Q: What does r2SCAN+rVV10 with HSE06 band edges give for the ZrO2-ended BaZrO3(001) (cubic perovskite type)/Pt(111) interface?
A: The electron barrier is 2.24 eV.

Task: estimate the r2SCAN with hybrid band edges result for a-SiO1.71N0.19 on a GaAs substrate (remark: a learned potential made the glass; this method failed its lab check).
Answer: electron barrier 3.853 eV and hole barrier 3.462 eV